DFT results

Within PBEsol, RuRh$_2$Sr$_2$ in Immm is found to have a magnetic moment of 0.27 μ_B/atom.